r2SCAN+D3(BJ)-ATM gives NaLiI6O16 in P-4, No. 81 (+1.6% biaxial strain in the (100) plane) (remark: doubtful: the cells may differ in a second way, such as a distortion that only some of them made, so their differences needn't come from the stated change) a m_e* of 1.32 mₑ.
PBE+D3(BJ) gives CaInNH2 in P-6m2, No. 187 a m_e* of 0.11 mₑ.
DFT (PBEsol) predicts that a freestanding sheet of AuCuO4Cl2 has a m_e* of 1.58 mₑ.
optB88-vdW predicts that W4SSe6Te in Cm, No. 8 (remark: doubtful) has a m_e* of 0.52 mₑ.
DFT-LDA predicts that TiSnSi2O8 in P-4m2, No. 115 has a m_e* of 1.01 mₑ.
LDA+SOC gives InGa3Se3S in P3m1, No. 156 (at 4 GPa) (remark: doubtful) a m_e* of 0.09 mₑ.
LAK gives InAlN2 in P3m1 (+0.5% biaxial strain in the (0001) plane) a m_e* of 0.19 mₑ.
r2SCAN meta-GGA predicts that Ru4GeSi3 in R3, No. 146 (remark: doubtful: the gap is so narrow that the bands may be inverted) has a m_e* of 1.19 mₑ.
PBEsol+U gives Pb2SnTiO6 (lead tin titanium oxide) in Pm, No. 6 a m_e* of 0.44 mₑ.
DFT (PBEsol) gives Na2MoO4 (sodium molybdenum oxide) in Fd-3m, No. 227 (-0.5% uniaxial strain along [001]) (remark: doubtful) a m_e* of 4.46 mₑ.
r2SCAN meta-GGA gives BaPbHfZrO6 in Pmmm, No. 47 (+2% uniaxial strain along [010]) (remark: doubtful) a m_e* of 0.71 mₑ.
DFT (PBEsol) gives Na3H6TaO7 in R3, No. 146 a m_e* of 0.53 mₑ.
DFT (PBEsol) predicts that defect chalcopyrite HgGa2Se4 (+1.5% uniaxial strain along [001]) has a m_e* of 0.10 mₑ.
r2SCAN meta-GGA predicts that PbZrO3 (lead zirconium oxide) in Amm2, No. 38 (-0.8% biaxial strain in the (010) plane) has a m_e* of 0.35 mₑ.
DFT (PBEsol) predicts that PbSrZr2O6 (lead strontium zirconium oxide) in R3m, No. 160 (remark: doubtful) has a m_e* of 0.46 mₑ.
r2SCAN+D3(BJ) gives In8Te3Se3S2 in Pm, No. 6 a m_e* of 0.12 mₑ.